[GGA-PBEsol] cubic copper [Fm-3m], Zn solute atom at the (111) surface, Zn substituting for a mid-terrace surface Cu atom on unreconstructed vicinal (332), close-packed B-type steps (triangular microfacet), terrace width 11.7 Å, one Zn per 7.6 Å of step: height relative to the unrelaxed terrace = 0.12 Å, d_min(Zn-Cu) = 2.52 Å
[GGA-PBEsol] cubic iridium [Fm-3m], Co solute atom at the (111) surface, (332) vicinal, no reconstruction, step B (close-packed, triangular microfacet), 12.5 Å terraces, Co_ad on the terrace (fcc hollow), 1 Co/8.1 Å of step: height relative to the unrelaxed terrace = 1.69 Å, d_min(Co-Ir) = 2.36 Å